Simulation summary

Mg2AsBr in R3m
functional: vdW-DF
volume: 30.9 Å³/atom

Cs2AuAlI6 in P4/mmm
functional: MACE-MPA-0 (machine-learned potential)
lowest optical phonon at the zone centre (negative if imaginary): -149.1 cm⁻¹

ordered Hf0.5Zr0.25Ti0.25Si in Pm, (010)-plane biaxial strain: +1.6%
functional: RPBE
density of states within about 0.2 eV of the Fermi level: 0.287 states/eV per atom

ordered Sn0.5Ge0.5 in R-3m, (0001)-plane biaxial strain: +3%
functional: DFT-r2SCAN
volume: 30.4 Å³/atom

ordered In0.5Ga0.5Se in P-6m2
functional: PBE+D4
formation energy: -0.51 eV/atom

Ca2MnNbO6 in P21/c
functional: PBE+U
largest spin moment on one atom: 3.840 μB

Sr2NiWO6 in Fm-3m, on the lattice of Ba2NiWO6
functional: DFT-PBEsol
remark: doubtful
hole mass (harmonic mean over directions): 0.713 m_e

PtCu2 in P-3m1
functional: SevenNet-l3i5 (machine-learned potential)
volume: 13.4 Å³/atom